First-principles data

| Formula | Symmetry | System | Method | Remark | Result |
|---|---|---|---|---|---|
| am-InGaZnO₄ with a surface OH concentration of 6.9 per nm² | - | surface In atom (bonded to 4 O, and to O of the adsorbate; 0.7 Å below the adsorbate-free surface's top heavy atom) beside the adsorbed product of the step O-In(acac)2* + H2O → O-In(OH)(acac)* + Hacac (earlier: In(acac)3 binds at O-H and loses acac as Hacac), coverage 0.86 per nm² | HSE06 ΔSCF on r2SCAN+rVV10 geometries | its lab check passed, but had no case like this; one small patch, and a learned potential made the glass; the surface is metastable, as it has a lower form; its calibration, in a metal, may not carry over; the product may have lower forms | core-level In 3d5/2 binding energy (from the vacuum level of the adsorbate-free surface, calibrated to one measured line) 449.11 eV |
| amorphous In-Ga-Zn oxide (In:Ga:Zn = 10:1:1) | - | In atom (bonded to 6 O at 2.13 to 2.23 Å), defect-free, quenched sample 6 | HSE06 on r2SCAN geometries | such values missed their lab check, which had only other elements; a learned potential made the glass; the sign means little, as η is near 1 | quadrupole coupling C_Q of ¹¹⁵In 98 MHz |
| CC(O)CC(CF₂)O* → CCCC(CF₂)O* + O* on Al/Cu-terminated η2-CuAl(001) (axes b < c < a) | - | - | rev-vdW-DF2 | the surface itself rearranges | C-O distance in the transition state (breaking bond) 1.93 Å; magnitude of the transition state's imaginary frequency (rigid slab) 383 cm-1; net Bader charge on the adsorbate in the transition state -3.76 e; zero-point correction to the forward barrier -0.07 eV |
| gallium monoarsenide (GaAs) | - | (Si(Ga) + Zn(Ga)) complex, charge 0, atom: As with 1 Si at 2.37 Å, 2 Ga at 2.47 Å and 1 Zn at 2.48 Å, 2.4 Å from the defect | PBEsol ΔSCF on r2SCAN geometries | such values missed their lab check; one k-point can split like atoms by about 0.3 eV | core-level As 3d binding-energy shift (relative to the perfect crystal) 0.09 eV |
| hafnium disilicide (HfSi₂) | Cmcm, orthorhombic | isolated [100] wire in vacuum, 1.3 nm in diameter,, 30 atoms per repeat, as Hf10Si20 | PBEsol on rescaled r2SCAN geometries | partly reconstructed from the ideal cut | density of states at the Fermi level 0.514 states/(eV atom) |
| initially clean Mo(110) surface with F at a coverage of 10.7 × 10¹⁴ cm⁻² | - | recoil ejection of F from the surface, kick along the outward normal to the F atom, which has 2 F-Mo bonds to the surface and is outermost, 0.84 nm² cell at 0 K, one trajectory after a recoil of 5.576 eV | r2SCAN molecular dynamics | - | greatest force pulling the F back 3.31 eV/Å; rise of the F at the greatest force 0.54 Å; angle of its flight from the normal (as the F comes clear) 1 degrees; kinetic energy of its lateral motion (as the F comes clear) 0.00 eV; kinetic energy of the slab (as the F comes clear) 0.16 eV; largest displacement in the slab (as the F comes clear) 0.11 Å |
| substitutional magnesium (Mg_Ga) near the interface in an amorphous SiO₂-on-InGaZnO₄ stack, both layers amorphous | - | 2.7 Å into the amorphous InGaZnO4 from interface 1 | TASK | one site in one model; a metastable level in HSE06; the glass itself may hold the carrier; involves a charge at which the stack's own anions bond to each other; the same calculation in HSE06 missed its lab check | transition level above valence band of amorphous InGaZnO4 (+1/0) 0.25 eV |
| IrCl(CO)₃* → IrCl(CO)₂* + CO* on Al/Ir-terminated IrAl(110) with 15.6 Ir/nm² preadsorbed | - | 1.02 nm² cell | rev-vdW-DF2 | the barrier may be far too high, as the path may not begin at the reactant's lowest pose | Ir-C distance in the transition state (breaking bond) 2.50 Å; magnitude of the transition state's imaginary frequency (rigid slab) 115 cm-1; net Bader charge on the adsorbate in the transition state -0.37 e; zero-point correction to the forward barrier -0.02 eV |
| a single Mo adatom at an A step (with a square microfacet) of Al(111) | - | - | transition-state theory on RPBE with r2SCAN+rVV10's prefactor | the same calculation in r2SCAN+rVV10 missed its lab check on barriers; the adatom is metastable, as it's lower once it enters or rearranges the surface | rate per path of descending the step by a hop (25 °C) 0.00013 s⁻¹; rate per path of descending the step by a hop (100 °C) 0.29 s⁻¹; rate per path of descending the step by a hop (250 °C) 1900 s⁻¹; rate per path of descending the step by a hop (400 °C) 250000 s⁻¹ |
| H-terminated Si(100)-(2×1) (one H per dimer atom) | - | etch step H2O2(g) → H2O (near the surface, with no covalent bond to it) + O (on a further Si and a further Si), with the surface's Si-Si parted (the first reaction of H2O2 near the Si-Si dimer bond of (*Si)2(*SiH)SiH; biaxially strained by -2%), 1.14 nm² cell | r2SCAN+rVV10 | - | zero-point correction to the activation barrier (from the adsorbed state) -0.04 eV; zero-point correction to the transition-state energy (relative to the separated reactants) -0.02 eV; zero-point correction to the adsorption energy before reaction 0.03 eV; zero-point correction to the reaction energy (from the separated reactants to the product) 0.01 eV |
| HCOOH* → CHOH* + O* on Ir(111) at an hfac precoverage of 1.9 nm⁻² | - | 1.61 nm² cell, hfac: hexafluoroacetylacetonate | RPBE//rev-vdW-DF2 | - | reverse activation barrier from the separately adsorbed products 0.67 eV |
| elemental ruthenium (Ru) | Fm-3m, cubic | in hydrostatic tension | r²SCAN | run without spin, though a magnetic state lies lower at the highest stress | stiffness of the softest long-wavelength acoustic wave (at 2% mean linear strain) 108.7 GPa |